{"compound": "CrPt5", "space_group": "Cmmm", "method": "PBEsol", "formation enthalpy [eV/atom]": -0.17}
{"compound": "IrB", "space_group": "Pnma", "system": "(100) surface, 11.5 Å film", "method": "PBEsol", "vacuum work function [eV]": 4.72}
{"compound": "GeP", "space_group": "P-3m1", "system": "two-dimensional crystal, 2 monolayers", "method": "rev-vdW-DF2", "average distance from each atom to its closest neighbor [Å]": 2.364, "out-of-plane distance between the outermost atoms [Å]": 11.90, "mean interlayer distance [Å]": 7.310}
{"compound": "V3WAl2C2", "space_group": "P3m1", "system": "Mn dopant on a vanadium site (Mn_V) (site 3 of 3), 1-in-12 replacement", "method": "HSE06", "remark": "doubtful: the cells may be in different spin or electronic states, so their differences needn't come from the stated change", "DOS within ~0.4 eV of E_F [states/eV per atom]": 0.338, "DOS spin polarization near E_F [%]": -5.78, "total spin magnetic moment of the cell [μB]": 4.317}
{"compound": "La2AuZnSi2", "space_group": "P-6m2", "system": "(11-20) surface, 8.5 Å film", "method": "r2SCAN+SOC", "calculated band-gap energy [eV]": 0.00}
{"compound": "Ga3P2As", "space_group": "Pmn2_1", "system": "neutral vacant Ga site (VGa) (next to 3 As and 1 P), 24-atom supercell", "method": "r2SCAN", "average outward movement of the atoms coordinating the defect site [Å]": -0.143, "largest displacement magnitude among host-lattice atoms [Å]": 0.268}
{"compound": "CdHg2Zn2Se5", "space_group": "I-4m2", "method": "r2SCAN", "mean atomic volume [Å³/atom]": 26.5}
{"compound": "(1 0 0) Ti2W2CN surface", "space_group": "I-4m2", "system": "film thickness 8.4 Å", "method": "PBEsol", "DOS within ~0.2 eV of E_F [states/eV per atom]": 0.781}
{"compound": "Pb2ZrNbO6", "space_group": "R3m", "system": "Bi dopant on a Pb site (BiPb) (site 1 of 2), 1-in-8 replacement", "method": "HSE06", "remark": "doubtful: a missing or small moment may come from starting with too little spin, or none", "substitution energy E_sub [eV]": 0.17}
{"compound": "Sc2Te3", "space_group": "C2/m", "system": "neutral native Te interstitial (Te_i), 30-atom supercell", "method": "HSE06", "calculated largest gap near E_F [eV]": 0.875, "calculated energy gap between occupied and unoccupied states [eV]": 0.875}
{"compound": "CaMgGa2", "space_group": "Fm-3m", "system": "(110) surface, 7.3 Å film", "method": "SG4", "vacuum work function [eV]": 3.59}
{"compound": "Sr2CaLaIr", "space_group": "P4/mmm", "system": "Ni dopant on an Ir site (NiIr), 1-in-6 replacement", "method": "r2SCAN", "substitution energy E_sub [eV]": 1.13}
{"compound": "α-LiMgN", "space_group": "F-43m", "method": "r2SCAN", "mean atomic volume [Å³/atom]": 10.2}
{"compound": "Sn3Br2I4", "space_group": "P-3m1", "system": "neutral Li interstitial (Li_i), 36 atoms per supercell, pure elements as reference", "method": "HSE06", "remark": "doubtful: it includes the strain energy of another functional's geometry", "formation energy E_f [eV]": -0.23}
{"compound": "Lu2MoWN6", "space_group": "R3", "method": "LDA", "remark": "doubtful: it includes the strain energy of another functional's geometry", "formation enthalpy [eV/atom]": -1.22}
{"compound": "Li2ThTl2S4", "space_group": "C2/m", "system": "Bi dopant on a S site (BiS) (next to 1 Li), 1-in-16 replacement", "method": "r2SCAN", "a-axis lattice constant [Å]": 15.09, "lattice constant b [Å]": 4.230, "lattice parameter c [Å]": 7.511, "average distance from the dopant site to its nearest neighbor [Å]": 3.002, "change in cell volume per atom [%]": 2.378}
{"compound": "ZrCuGeAs", "space_group": "P4/nmm", "method": "MS0", "DOS within ~0.4 eV of E_F [states/eV per atom]": 0.187}
{"compound": "Sr2TiPbO6", "space_group": "P2_1/c", "method": "HSE06", "calculated largest gap near E_F [eV]": 3.216, "calculated energy gap between occupied and unoccupied states [eV]": 3.216}
{"compound": "Zr2Sn3MoSe12", "space_group": "P312", "method": "HSE06", "remark": "doubtful: it includes the strain energy of another functional's geometry", "alloy formation enthalpy from the P-31c parent compounds ZrSn2Se6 and ZrMo2Se6 [meV atom⁻¹]": 28.34}
{"compound": "Mo3VS3Se5", "space_group": "P3m1", "system": "Fe dopant on a Mo site (Fe_Mo) (site 1 of 3), 1-in-9 replacement", "method": "HSE06", "total spin magnetic moment of the cell [μB]": 5.024, "largest local magnetic moment (spin contribution) [μB]": 2.634}
{"compound": "Ge2SeTe", "space_group": "P2_1/m", "system": "two-dimensional crystal, 2 monolayers", "method": "LDA", "ionization energy [eV]": 4.52}
{"compound": "(0 1 0) ZnTiO3 surface", "space_group": "P-1", "system": "film thickness 9.7 Å", "method": "r2SCAN", "ionization energy [eV]": 7.27}
{"compound": "φ-AgIn2", "method": "LDA", "DOS within ~0.4 eV of E_F [states/eV per atom]": 0.406}
{"compound": "(1 1 0) Nb3In surface", "space_group": "P4/mmm", "system": "film thickness 9.6 Å", "method": "MACE-MPA-0 (machine-learned potential)", "surface formation energy [J m⁻²]": 1.57}